Computed values

Sc at the Σ5(001) twist GB in fcc Cu (on Cu sites, solute coverage 3.13 atoms/nm²) was studied in r²SCAN, where its shortest Sc-Cu distance equals 2.71 Å, its Bader charge of the Sc solute equals 1.60 e and its expansion normal to the boundary, relative to the clean one equals 0.21 Å.